compound  space group  system  theory  remark  volume difference from the pure host crystal per selenium atom [Å³]
Ge (germanium)  Fd-3m  ordered alloy with Se substituting for 1 of 16 Ge atoms, neutral Ge15Se cell of symmetry F-43m  r2SCAN  good to about 1 Å³  11.7